MACE-MPA-0 (machine-learned potential) predicts that Ru<sub>3</sub>Zn intermetallic in P-6m2, No. 187 has an elastic constant C<sub>44</sub> of 98.99 GPa, a VRH Poisson's ratio of 0.288, a polycrystalline P-wave velocity of 6.118 km s⁻¹, a polycrystalline transverse sound velocity of 3.338 km s⁻¹ and a Debye temperature from elastic constants of 461.0 K.
HSE06 gives orthorhombic InS a calculated electronic band gap of 1.63 eV. In experiments on it, the band gap is 1.9 eV (orthorhombic).
BEEF-vdW gives VPtTe<sub>4</sub> (vanadium platinum telluride) in P-3m1, No. 164 a ΔE<sub>f</sub> of -0.30 eV/atom.
G0W0+BSE gives LiSc<sub>2</sub>TaO<sub>6</sub> (lithium scandium tantalum oxide) in R3, No. 146 (+0.75% biaxial strain parallel to (0001)) an electron–hole binding energy of the lowest direct excitonic state of 1.139 eV, an E<sub>opt</sub> (first bright exciton) of 5.250 eV and a BSE refractive index at 589 nm of 2.113.
HSE06 predicts that Ta<sub>2</sub>WMoC<sub>4</sub> (tantalum tungsten molybdenum carbide) in Pmm2, No. 25 (remark: doubtful: it includes the strain energy of another functional's geometry) has a ΔE<sub>f</sub> of -0.22 eV/atom.
r²SCAN predicts that RbCu4P3 in R-3m has a near-Fermi-level density of states (DOS, window half-width ≈ 0.2 eV) of 0.445 states/eV per atom.
PBEsol predicts that Bi<sub>2</sub>Si<sub>2</sub>O<sub>7</sub> in C2/m, No. 12 (under an applied pressure of 6 GPa) has a calculated electronic band gap of 2.49 eV.
LDA+U predicts that ScMn2Si2 in I4/mmm (on the lattice of DyMn2Si2) has a magnetization M of 0.65 μ_B/atom.